Simulation summary

Q: What does r2SCAN+rVV10 give for AlMe3 adsorbed on Si(100)-(2×1), with one Cl on each dimer atom (coverage 0.85 per nm², intact) (remark: at best metastable, as a reacted form is lower in r2SCAN+rVV10)?
A: The surface distortion energy is 0.01 eV, the adsorbate preparation energy is 0.01 eV, the adsorbate-slab interaction energy, excluding deformation energies is -0.40 eV and the non-local van der Waals contribution to the adsorption energy is -0.24 eV.